1. RuTi [Pm-3m], Zr impurity, rich limits set by the pure elements or spontaneous vacancies, ignoring other compounds: RPBE on r2SCAN geometries (remark: the same calculation in r2SCAN missed its lab check; this route is in doubt) equilibrium Ea for Ti-vacancy-assisted diffusion from the ground-state site, Ru-rich 4.20 eV, Q (V_Ti mechanism, equilibrium, Ti-rich, from the most stable site) 5.68 eV
2. dititanium nitride (Ti₂N) [P4₂/mnm], K impurity, rich limits set by the pure elements or spontaneous vacancies, ignoring other compounds: r²SCAN (remark: this method missed its lab check; this route is in doubt) Q (V_Ti mechanism, equilibrium, Ti-rich, from the most stable site) 5.47 eV, equilibrium Ea for Ti-vacancy-assisted diffusion from the ground-state site, N-rich 3.27 eV
3. TiSi2 [Cmcm], dissolved Y, rich limits set by the pure elements or spontaneous vacancies, ignoring other compounds: r²SCAN (remark: this method missed its lab check; this route is in doubt) Q (V_Ti mechanism, equilibrium, Ti-rich, from the most stable site) 8.22 eV, equilibrium Ea for Ti-vacancy-assisted diffusion from the ground-state site, Si-rich 6.81 eV
4. titanium diboride (TiB₂) [P6/mmm], Ta impurity, rich limits set by the pure elements or spontaneous vacancies, ignoring other compounds: r²SCAN (remark: this method missed its lab check; may not be converged with the cell's size; this route is in doubt) Q (V_Ti mechanism, equilibrium, Ti-rich, from the most stable site) 12.57 eV, equilibrium Ea for Ti-vacancy-assisted diffusion from the ground-state site, B-rich 9.21 eV